First-principles data

## amorphous phase of In-Ga-Zn-O with 1:3:2 cation stoichiometry, O atom (neighbours Ga at 1.87 Å (which has 4 O), Ga at 1.95 Å (5 O), In at 2.25 Å (5 O); H at 2.21 Å; 2.21 Å from the defect) at interstitial H (charge 0; as H on metal; nearest metals Zn at 1.9 Å, In at 2.2 Å, Ga at 2.2 Å, Ga at 3.1 Å and Ga at 3.3 Å)
DFT-r2SCAN results
remark: a learned potential made the glass; the structure isn't a minimum in HSE06; this form is never the stable one in HSE06
¹⁷O Fermi contact term: -42.7 MHz
¹⁷O hyperfine coupling A_xx (smallest-magnitude principal value): -19.6 MHz
intermediate-magnitude principal component of the oxygen-17 hyperfine interaction: -19.9 MHz
¹⁷O hyperfine principal value (largest in magnitude): -88.6 MHz

## substrate-free ZrO2 film 8 cation layers thick, cut parallel to the (110) plane of the monoclinic P21/c crystal, no adsorbates
r²SCAN+rVV10 results
remark: not checked against measurements
cation interlayer distance d_1,2, counted from the surface and averaged over the two sides of the slab: 1.269 Å
cation interlayer distance d_2,3, counted from the surface and averaged over the two sides of the slab: 2.277 Å
cation interlayer distance d_3,4, counted from the surface and averaged over the two sides of the slab: 1.438 Å
cation interlayer distance d_4,5, counted from the surface and averaged over the two sides of the slab: 2.187 Å

## YCuIn in #189, r2SCAN lattice parameters and atomic positions
r²SCAN + SOC results
average Fermi velocity: 5.62 ×10⁵ m/s

## CH3CH(CH3)O/γ-TiAl(110) (Al-terminated)
rev-vdW-DF2 results
net charge of the adsorbed species by Bader analysis: -0.98 e
work function shift on adsorption at 1 adsorbate per 1.37 nm²: -0.48 eV
upper end of the adsorbate's harmonic vibrational spectrum: 3018 cm-1

## pristine wurtzite ZnO(10-10), reaction Zn* + 2 HCl(g) + NH3(g) → Zn vacancy holding 2 H + ZnCl2(NH3)(g) at a top Zn atom (originally bonded to 3 O), 1.34 nm² surface cell
HSE06-D3(BJ)//r²SCAN+rVV10 results
remark: not checked against measurements
overall ΔE per removed atom: -2.11 eV

## amorphous Ga2O3, O atom (bonded to 3 Ga; 3.17 Å from the defect) at interstitial H (charge +1; as a hydroxyl; nearest metals Ga at 2.3 Å, Ga at 2.3 Å, Ga at 2.8 Å, Ga at 2.8 Å and Ga at 3.2 Å)
DFT-r2SCAN results
remark: not checked against measurements; a learned potential made the glass; without the cell's charged background, about 0.2 eV higher per unit of positive charge; with the core hole its sign may differ
initial-state ΔBE(O 1s) vs. the O mean in the defect-free film: 0.59 eV
change in the atom's initial-state O 1s binding energy on introducing the defect: 0.07 eV

## [MoF5(H2O)]2− in water, octahedral quartet, three unpaired electrons
B3LYP-D4/C-PCM with no outer waters results
O-H bond distance (most positive H): 0.972 Å
zero point energy E_ZP: 85.0 kJ/mol
coordination number of molybdenum: 6

## P21/c monoclinic phase of Hf0.5Zr0.5O2 with Ti dopants occupying 6.25% of cation sites, Hf15Zr15Ti2O64 SQS supercell, one configuration, matched to the polar phase's (111) plane at -1% biaxial strain, own lowest-energy orientation
DFT-PBEsol results
remark: not checked against measurements; the monoclinic phase is strongly distorted
orientationally averaged static dielectric constant, clamped cell: 24.2
clamped static ε_⊥, with the long axis at approx. 55° and the twofold axis at approx. 55° to the film normal and the normal within its acute angle: 22.2
average high-frequency dielectric constant ε_∞: 5.22
lowest principal static dielectric constant at constant strain: 17.2
middle principal static relative permittivity at fixed strain: 23.9
largest principal static dielectric constant at fixed strain: 31.5